compound & symmetry & functional & density of states N(E) averaged over approximately E$_{F}$ ± 0.2 eV [states/eV per atom] & G$_{Hill}$ [GPa] & VRH-averaged elastic modulus E [GPa] & second-order elastic constant C$_{11}$ [GPa] & second-order elastic constant C$_{12}$ [GPa] & second-order elastic constant C$_{44}$ [GPa] \\
\hline
cubic MgHfCu$_{4}$ & F$\bar{4}$3m & GGA-PBEsol & 0.351 & 66.93 & 172.4 & 206.1 & 100.2 & 78.30 \\